Simulation summary

At the PBEsol level, HfTaZn (Ima2) shows a bulk modulus B0 of 153 GPa.